Compound	Case	Theory	Remark	Ti 2p3/2 binding energy (referenced to the vacuum level of the adsorbate-free surface, calibrated to one measured line) [eV]
fluorinated anatase TiO₂(101), with 5.2 terminal F and 5.2 bridging F per nm²	surface Ti atom (bonded to 2 F and 4 O, and to O of the adsorbate; 1.5 Å below the adsorbate-free surface's top heavy atom) beside intact adsorbed HCOOH, coverage 0.86 per nm²	PBEsol ΔSCF on r2SCAN+rVV10 geometries	its lab check passed, but had no case like this; its calibration, in a metal, may not carry over; functionals disagree widely; less sure for a transition metal in a compound	465.30